[r2SCAN] Ba2Ni2O5 (I41/amd): formation energy = -1.89 eV per atom
[r2SCAN] Ca2In2O5 (Pnma): formation energy = -2.41 eV per atom
[r2SCAN] Au2GeTa2 (P21/m): formation energy = -0.19 eV per atom
[r2SCAN+U] CaFeO4Ru (P63mc): formation energy = -1.83 eV per atom
[r2SCAN+rVV10] Au2CuGeP2 (P-1): formation energy = -0.07 eV per atom
[r2SCAN] FeNb5O14 (P1): formation energy = -2.73 eV per atom
[r2SCAN] Mo2Os5Th3 (P-1): formation energy = -0.14 eV per atom
[r2SCAN+rVV10] Hg6SiPo4S4 (F-43m): formation energy = -0.13 eV per atom
[r2SCAN+rVV10] SnIr2O7 (Pm): formation energy = -1.15 eV per atom
[r2SCAN] Cu8Si (F-43m): formation energy = -0.03 eV per atom
[r2SCAN] In2RuO6 (Pbcn): formation energy = -1.36 eV per atom
[r2SCAN] N2Ru (Pnnm): formation energy = 0.27 eV per atom
[r2SCAN+U] Mn3F8 (Cmmm): formation energy = -2.81 eV per atom
[r2SCAN+rVV10] CuWF8 (C2/c): formation energy = -2.48 eV per atom
[r2SCAN+U] Mg6Mo2O9 (C2/m): formation energy = -2.69 eV per atom
[r2SCAN+rVV10] Ag2BaS4Si (I-42m): formation energy = -1.07 eV per atom
[r2SCAN] Ga2Si (P63/mmc): formation energy = 0.20 eV per atom
[r2SCAN+rVV10] O7SbVZr (P21/m): formation energy = -2.56 eV per atom
[HSEsol] As3SbTh3 (P213): formation energy = -1.43 eV per atom
[HSE06] Al22As13NaTe14 (F-43m): formation energy = -0.58 eV per atom
[r2SCAN] AlCu10Ga5In4S20 (I-4): formation energy = -0.70 eV per atom
[r2SCAN] Pt3Sn2Zn5 (P63/mmc): formation energy = -0.30 eV per atom
[r2SCAN] C4HfZr4 (C2/c): formation energy = -0.97 eV per atom
[r2SCAN] W3Pb (P21/m): formation energy = 0.05 eV per atom
[r2SCAN+U] Sc3VO6 (R-3): formation energy = -3.59 eV per atom
[r2SCAN] F6Na2Ru (P42/mnm): formation energy = -2.53 eV per atom
[HSE06] Mg2O8V3 (P63mc): formation energy = -2.66 eV per atom
[r2SCAN] GaSiTh (P-4m2): formation energy = -0.67 eV per atom
[r2SCAN] S3Tm2 (P63/mcm): formation energy = -2.26 eV per atom
[r2SCAN+rVV10] Bi5CsFe6O17 (C2): formation energy = -1.50 eV per atom
[PBEsol] eta-carbide CMn3Mo3: formation energy = -0.12 eV per atom
[r2SCAN+rVV10] Bi3GdO6 (Pnna): formation energy = -1.96 eV per atom